## MoVS2Se2 (#187), neutral antisite Se on the S sublattice, 24 atoms per supercell
PBEsol+DMFT results
maximum long-time d-shell magnetic moment in the paramagnetic phase: 0.542 Bohr magnetons
largest instantaneous d-shell magnetic moment: 1.835 Bohr magnetons

## KMnSbCl6 (P312), neutral Cu interstitial, 27-atom cell
PBEsol+DMFT results
maximum long-time d-shell magnetic moment in the paramagnetic phase: 4.862 Bohr magnetons
largest instantaneous d-shell magnetic moment: 4.876 Bohr magnetons

## FeRh4 (I4/mmm), Os substituting for Fe, 1 in 5
PBEsol+DMFT results
remark: not the ground state
maximum long-time d-shell magnetic moment in the paramagnetic phase: 2.151 Bohr magnetons
largest instantaneous d-shell magnetic moment: 2.600 Bohr magnetons

## La3NiAlS7 (#173), Li-for-Ni substitution, substitution level 1/4
PBEsol+DMFT results
remark: not the ground state
maximum long-time d-shell magnetic moment in the paramagnetic phase: 1.624 Bohr magnetons
largest instantaneous d-shell magnetic moment: 1.762 Bohr magnetons

## CuAl2-type FeSn2
PBEsol+DMFT results
remark: not the ground state
maximum long-time d-shell magnetic moment in the paramagnetic phase: 1.188 Bohr magnetons
largest instantaneous d-shell magnetic moment: 2.009 Bohr magnetons

## Mo3VS3Se5 (#156), Sb-for-Se substitution (site 4 of 5), substitution level 1/15
PBEsol+DMFT results
maximum long-time d-shell magnetic moment in the paramagnetic phase: 0.546 Bohr magnetons
largest instantaneous d-shell magnetic moment: 1.834 Bohr magnetons

## Ru3CoNi2 (Cm)
PBEsol+DMFT results
maximum long-time d-shell magnetic moment in the paramagnetic phase: 0.360 Bohr magnetons
largest instantaneous d-shell magnetic moment: 1.575 Bohr magnetons
quasiparticle mass renormalisation: 1.464

## Fe9Co2Pt (#123), Mn-for-Co substitution, substitution level 1/4
PBEsol+DMFT results
maximum long-time d-shell magnetic moment in the paramagnetic phase: 2.162 Bohr magnetons
largest instantaneous d-shell magnetic moment: 2.700 Bohr magnetons

## rutile VO2
PBEsol+DMFT results
maximum long-time d-shell magnetic moment in the paramagnetic phase: 0.642 Bohr magnetons
largest instantaneous d-shell magnetic moment: 1.573 Bohr magnetons

## Fe8Pt (#139), (100)-oriented surface, film thickness 8.6 Å
PBEsol+DMFT results
maximum long-time d-shell magnetic moment in the paramagnetic phase: 2.721 Bohr magnetons
largest instantaneous d-shell magnetic moment: 2.882 Bohr magnetons

## ScMnF5 (#15), In-for-Mn substitution, substitution level 1/4
PBEsol+DMFT results
maximum long-time d-shell magnetic moment in the paramagnetic phase: 4.919 Bohr magnetons
largest instantaneous d-shell magnetic moment: 4.927 Bohr magnetons

## Nb6ON5 (I4/mmm)
PBEsol+DMFT results
maximum long-time d-shell magnetic moment in the paramagnetic phase: 0.135 Bohr magnetons
largest instantaneous d-shell magnetic moment: 1.621 Bohr magnetons
quasiparticle mass renormalisation: 1.104